RbTl2Br3 (Immm) was studied in r2SCAN+rVV10, where its centroid of the occupied Br 4p PDOS (E_VBM = 0) equals -1.65 eV. Within r²SCAN, liberite (lithium beryllium silicate) is found to have a number of electrons in occupied 3p states per Si atom of 0.9, a centroid of the occupied Si 3p PDOS (E_VBM = 0) of -3.80 eV, a number of electrons in occupied 2p states per O atom of 5.2 and a centroid of the occupied O 2p PDOS (E_VBM = 0) of -2.14 eV. C2H8Cl2N4NiS2 (Cc) was studied in r2SCAN+rVV10, where its hole effective mass along b equals 3.2 mₑ and its hole effective mass along the a axis equals 3.7 mₑ. Ni14IrGe (Amm2) was studied in r²SCAN, where its DOS at the Fermi level (SOC included) equals 1.08 per eV per atom. Within r²SCAN, Ti6IrBi (Pm-3) is found to have a theoretical energy band gap of 0.00 eV. Within r²SCAN, La2Cu5Zn12 (R-3m) is found to have an average Bader volume per La atom of 21.9 Å^3, an average Bader volume per Cu atom of 13.8 Å^3 and an average Bader volume per Zn atom of 15.2 Å^3. Ca2PbHgCl8 (P2/m) was studied in r2SCAN+rVV10, where its number of electrons in occupied 6s states per Pb atom equals 2.0, its centroid of the occupied Pb 6s PDOS (E_VBM = 0) equals -5.73 eV, its number of electrons in occupied 6p states per Pb atom equals 1.2, its number of electrons in occupied 5d states per Hg atom equals 10, its centroid of the occupied Hg 5d PDOS (E_VBM = 0) equals -5.34 eV and its number of electrons in occupied 3p states per Cl atom equals 5.7. Within r²SCAN, YPd4As2 (P42/mnm) is found to have a single-crystal elastic constant C11 of 179 GPa, a single-crystal elastic constant C12 of 132 GPa, a single-crystal elastic constant C13 of 119 GPa, a single-crystal elastic constant C33 of 195 GPa, a single-crystal elastic constant C44 of 44.6 GPa and a single-crystal elastic constant C66 of 44.5 GPa. YZr2Ru3 (P4/mmm) was studied in r²SCAN, where its ρλ product along the least favorable axis equals 15.3 ×10⁻¹⁶ Ω m². Within r²SCAN, Tl2VSe2F (P21/m) is found to have a nearest-neighbour bond length d(Tl–F) of 2.43 Å and a nearest-neighbour bond length d(V–Se) of 2.50 Å. Within r2SCAN+U+rVV10, HgMnCl4 (R-3m) is found to have a ΔH_f of -1.18 eV per atom. Na2HgF6 (Pnnm) was studied in r²SCAN, where its electron effective mass m_n* (density of states) equals 27 mₑ, its effective density of states in the conduction band at 300 K equals 3.6e+21 cm⁻³, its E(next same-spin CB) − E(lowest CB) equals 0.00 eV, its exchange splitting between the conduction band minima of the two spin channels equals 4.21 eV, its effective mass of holes equals 41 mₑ and its m_dh* equals 22 mₑ. Within r2SCAN+U+rVV10, TlCrBrCl2 (P4/mmm) is found to have an ε_2 at 0.5 eV excluding the intraband (Drude) term of 4.9, an ε_2 at 0.75 eV excluding the intraband (Drude) term of 4.1, an ε_2 at 1 eV excluding the intraband (Drude) term of 5.6, an ε_2 at 1.25 eV excluding the intraband (Drude) term of 1.8, an ε_2 at 1.5 eV excluding the intraband (Drude) term of 0.51 and an ε_2 at 2 eV excluding the intraband (Drude) term of 0.13. Within r²SCAN, Sr3Pt4Ge2 (C2/m) is found to have a shear modulus of 21.8 GPa, an E-modulus of 59.2 GPa, a lateral contraction ratio ν of 0.36, a volumetric mass density of 9.40 g cm⁻³, a bulk modulus under hydrostatic loading of 69.0 GPa and a universal anisotropy index (5G_V/G_R + K_V/K_R − 6) of 1.2. Ni3GaGe3 (R-3) was studied in r²SCAN, where its ε_2 at 0.5 eV excluding the intraband (Drude) term equals 30, its ε_2 at 0.75 eV excluding the intraband (Drude) term equals 24, its ε_2 at 1 eV excluding the intraband (Drude) term equals 24, its ε_2 at 1.25 eV excluding the intraband (Drude) term equals 23, its ε_2 at 1.5 eV excluding the intraband (Drude) term equals 24 and its ε_2 at 2 eV excluding the intraband (Drude) term equals 21. Rb2ZrS4 (Pbca) was studied in HSE, where its theoretical energy band gap equals 2.85 eV.